Computed values

BaSn2O3 [#63] was studied in r2SCAN+rVV10, where its heat of formation equals -1.97 eV/atom.
Bi3SbO7 [#2] was studied in HSE06, where its heat of formation equals -1.25 eV/atom.